Formula  Symmetry  Case  Method  Remark  Calculated band gap [eV]  measured
Li2Ti3VO8  P4332  -  HSE06  not the ground state  1.0  -
Ag$_3$PSe$_4$  Pmn2$_1$  +3% biaxial strain in the (001) plane  HSE12  -  1.6  -
Au$_2$Cr  Pnma  at 3 GPa  TASK  -  0.0  -
VW$_2$S$_3$Se$_3$  Cm  +3% biaxial strain in the (100) plane, other dimensions held  LDA  -  0.0  -
V$_2$La$_3$N$_6$  I4/mmm  -  HSE06  -  0.0  -
Sn$_6$S$_2$PoTe$_3$  C2/m  +0.75% uniaxial strain along [010]  GGA-PBEsol  -  0.0  -
AgSbO2  Pma2  -  PBE0-1/3  -  3.9  -
HfGeO4  I41/a  -  r²SCAN  -  4.9  -
AlAsO4  Cmcm  -  rSCAN  -  3.8  -
V$_2$WHf$_2$Se$_{10}$  P$\bar{3}$m1  -  HSE06  -  0.0  -
Pt$_4$UB  P6/mmm  -  TM  -  0.0  -
As$_2$O$_3$ (diarsenic trioxide)  P2$_1$/m  -  rev-vdW-DF2  -  3.5  As2O3 (monoclinic, P21/c): band gap = 4.0 eV
C4H4O2  P-1  -  DSH  -  7.6  -
Ru6PtNi2  P-3m1  on the lattice of Fe6PtNi2  r²SCAN  -  0.0  -
C$_{10}$H$_2$F$_4$O$_2$Te  P$\bar{1}$  -  HSEsol  -  3.6  -
Sr$_3$SiS  Pm$\bar{3}$m  -  BEEF-vdW  doubtful: the gap is so narrow that the bands may be crossed or inverted  0.0  -
Al$_2$In$_3$N$_3$As$_2$  Cm  -  HSE06  -  0.0  -
AlCoPtY$_3$Mg$_3$  P$\bar{6}$  -  WC  -  0.0  -
SnWSr$_4$O$_8$  P4/mmm  -  WC  -  0.0  -
ReNb$_3$S$_6$Se$_2$  Imm2  -  HSEsol  -  0.0  -
CdPb$_3$Te$_4$  R$\bar{3}$m  +2.4% biaxial strain in the (0001) plane  GGA-PBEsol  -  0.5  -
TiZr$_3$Sb$_4$  P$\bar{6}$m2  P-6m2 order with 50% unlike pairs  HSE06  -  0.0  -
AgInTe$_2$ (silver indium ditelluride)  Pca2$_1$  -  B1WC  -  0.5  AgInTe2 (I-42d): band gap = 1.0 eV (bulk)
Cd$_4$KRbCs$_2$Sb$_4$  C2/m  at 2 GPa  LDA  doubtful: the gap is so narrow that the bands may be crossed or inverted  0.1  -
BiGa$_2$Sr$_2$  Cmmm  +1% biaxial strain in the (001) plane  HSE06  -  0.0  -
TiZr$_3$O$_8$  P$\bar{4}$3m  -2.4% biaxial strain in the (001) plane  r²SCAN  -  3.8  -
BiMg$_2$KNaSb  Aem2  -  HSE06  -  1.1  -
ZrGeSi$_2$O$_8$  Pm  -  LAK  -  2.2  -
CrLaC$_2$  Amm2  -  rSCAN  -  0.0  -
Al$_2$Ga$_3$P$_4$Sb  R3m  -2.25% biaxial strain in the (11-20) plane  r²SCAN  -  0.0  -
C$_3$H$_5$NS$_2$  P$\bar{1}$  at 6 GPa  PBE0  -  4.1  -
SiC (carborundum)  P$\bar{4}$m2  +0.5% biaxial strain in the (001) plane  HSE06  -  0.0  unstrained SiC (4H): band gap = 3.2 eV (approximate value)